Within HSE06 hybrid DFT, CaZnPH(11-20) surface (space group P63mc, hexagonal) (9.9 Å thin film) is found to have a surface energy σ of 0.75 J/m2.

A neutral O interstitial in HfZrAg (space group P4/nmm) (24-atom cell, from the pure elements) was studied in WC (remark: doubtful: it includes the strain energy of another functional's geometry), where its ΔEf equals -5.97 eV.

Within r2SCAN meta-GGA, a W-for-Sc substitution in ScPtGa (space group P-62m, hexagonal) (16.7% W-doped) is found to have a D(E) averaged from about 0.4 eV below to about 0.4 eV above EF of 0.457 states/eV per atom.

Within HSE06 hybrid DFT, YNiZn3(010) surface (space group P21/m, monoclinic) (8.0 Å thin film) is found to have a work function of 3.67 eV.

An I-for-Se substitution (next to 1 Ba, 3 Sn and 2 Sr) in ordered Ba0.5Sr0.5SnSe2 (space group P2/m, monoclinic) (1/16 substitution) was studied in r2SCAN-L, where its calculated largest gap near EF equals 1.175 eV and its calculated electronic gap between occupied and empty levels equals 0.000 eV.

Within r2SCAN meta-GGA, V substituting for Si in 3C-SiC (space group F-43m) (12.5% V) is found to have a total magnetic moment per cell of 1 μB and a max. atomic spin moment ms of 0.837 μB.

Ru3Ga2Al (space group Cmmm) was studied in PBEsol+DMFT, where its largest paramagnetic-state d-shell local moment at long times equals 0.149 μB, its max. instantaneous d moment equals 1.454 μB and its quasiparticle mass enhancement equals 1.221.

The (100) surface of MnCo (space group Pmma) (7.8 Å film) was studied in HSE06 hybrid DFT, where its D(E) averaged from about 0.2 eV below to about 0.2 eV above EF equals 0.761 states/eV per atom.

Within r2SCAN meta-GGA, the (010) surface of Ru3Pt2Ag (space group Cm) (6.8 Å film) is found to have a D(E) averaged from about 0.2 eV below to about 0.2 eV above EF of 1.339 states/eV per atom.

Within optB88-vdW, a Ni-for-Pt substitution in PtAu2 (space group I4/mmm, tetragonal) (1/9 substitution) is found to have a D(E) averaged from about 0.4 eV below to about 0.4 eV above EF of 0.570 states/eV per atom.

The (010) surface of Ca3PdNi (space group P21/m) (4.2 Å film) was studied in optPBE-vdW, where its D(E) averaged from about 0.2 eV below to about 0.2 eV above EF equals 0.630 states/eV per atom.

Within r2SCAN meta-GGA, Ir substituting for Pt in VPt3 (space group Pm-3m) (1 in 24) (remark: doubtful) is found to have an a of 3.894 Å, an average bond length at the dopant site (12 nearest neighbors) of 2.734 Å and a per-atom volume change ΔV/V0 of -0.348 %.

Within r2SCAN meta-GGA, Ba3Mg2Zn (space group P4/mmm, tetragonal) is found to have a calculated bandgap energy of 0.00 eV.

Within HISS, an Au-for-Ni substitution in RuNiCu8Al2 (space group P3m1, trigonal) (1/4 substitution) is found to have a D(E) averaged from about 0.4 eV below to about 0.4 eV above EF of 0.301 states/eV per atom.

Within DFT-LDA, a neutral Te-on-Ti antisite in a sheet of TiGeTe4 (36-atom cell) (remark: doubtful) is found to have a conduction band minimum below the vacuum level of 4.36 eV.

AgGa6Sn (space group P4/mmm) was studied in HSE06 hybrid DFT, where its D(E) averaged from about 0.4 eV below to about 0.4 eV above EF equals 0.320 states/eV per atom.